TiPdAgIn [F-43m, no. 216], P = 4 GPa by PET-OMat-S (machine-learned potential) => lowest optical phonon at the zone centre (negative if imaginary) 109.0 cm⁻¹